Calculated properties

At the r²SCAN level, the 197Au Mössbauer parameters of AuPdSb4 (P2_1/c, No. 14) shows a ΔE_Q(Au) of -0.17 mm/s, a V_zz at the Au nucleus of -1.61 ×10²¹ V/m² and a η_Q(Au) of 0.23.